First-principles data

3C-gallium phosphide, Mg(Ga)-O(P) associate, charge -1, spin 1/2, about Cs symmetry, nucleus: P with 4 Ga at 2.35 to 2.36 Å, 5.95 Å from the atom with the most spin, mean of 2 alike by HSE06 (remark: the isotropic part lacks core polarization) -> ³¹P Fermi contact hyperfine constant 63.9 MHz, axial hyperfine parameter b of phosphorus-31 (with A∥ = a + 2b) 5.61 MHz
zinc-blende InP in F-43m, Ga on P's site, charge -1, spin 1/2, about C1 symmetry, nucleus: P with 4 In at 2.56 to 2.58 Å, 4.21 Å from the atom with the most spin by r2SCAN on HSE06 geometries (remark: the isotropic part lacks core polarization) -> ³¹P Fermi contact hyperfine constant 89.4 MHz, axial hyperfine parameter b of phosphorus-31 (with A∥ = a + 2b) 22.3 MHz
wurtzite GaN in P63mc, Li on Ga's site next to P on N's site, charge +1, spin 1/2, about C1 symmetry, nucleus: P with 1 N at 1.75 Å, 1 Li at 2.28 Å and 2 Ga at 2.32 to 2.33 Å, part of the defect and with the most spin by PBEsol on HSE06 geometries (remark: this charge is never the stable one; the isotropic part lacks core polarization; in a test radical the isotropic part was over 25% off the all-electron value) -> ³¹P Fermi contact hyperfine constant 220 MHz, axial hyperfine parameter b of phosphorus-31 (with A∥ = a + 2b) 155 MHz